Computed values

r2SCAN+rVV10 predicts that Cs$_{2}$RbPb$_{2}$Cl$_{7}$ (I4/mmm) has an energy above hull of 49 meV/atom, a cohesive energy of 3.35 eV/atom, a density of 3.83 g/cm³ and a formation energy with spin-orbit coupling of -1.815 eV/atom. r2SCAN+rVV10 predicts that ZnSnSbAs (Cc) has an elastic constant (C46) of -0.5 GPa.